DFT results

RPBE//rev-vdW-DF2 predicts that zirconium chloride (space group #13) (remark: not checked against measurements; has imaginary modes) has a ΔG$_f$(200 °C) from Zr(s) and Cl$_2$(g, 1 bar), harmonic approximation of -1.452 eV per atom, a ΔG$_f$(300 °C) from Zr(s) and Cl$_2$(g, 1 bar), harmonic approximation of -1.392 eV per atom and a ΔG$_f$(400 °C) from Zr(s) and Cl$_2$(g, 1 bar), harmonic approximation of -1.333 eV per atom. rev-vdW-DF2 gives the band of the Hf-Cl stretch of Cl bonded to Hf (one mode per cell) at the reacting site after the step Hf-O-H* + HfCl4 → Hf-O-HfCl3* + HCl (earlier: HfCl4 binds at O-H and loses Cl as HCl, then H2O replaces the grafted group's Cl with OH, releasing HCl (three times)) on α-cristobalite SiO$_2$(101) surface with 4.9 single silanol groups per nm² (cell area 1.6 nm²) (remark: such values missed their lab check in r2SCAN+rVV10; the product may have lower forms; less sure, as it couples to atoms that were held) a vibrational frequency in the harmonic approximation of 321 cm-1.